First-principles data

bilayer of α-In2Se3-type Al2Te3 (fourfold side up) on α-In2Se3-type Al2Te3 (fourfold side down) in AbBcA AbCcA stacking, stacking written from the bottom layer up, anion sites capitalized; HSE06-D3(BJ) on r2SCAN+rVV10 geometries (remark: not checked against measurements; sensitive to the layer spacing, which this method didn't relax); energy above the AbBcA BcAaB stacking 165.03 meV per unit cell